DFT results

formula  symmetry  system  method  density of electronic states g(E) within roughly 0.4 eV on either side of the Fermi level [states/eV per atom]
La2Au4GaGe3  P-4m2, #115  Si(Ga), 1 in 4  DFT (r2SCAN)  0.349